Hf1 N3 Sc2 (space group P-3m1) was studied in WC, where its density of states within about 0.2 eV of the Fermi level equals 0.180 states/eV per atom.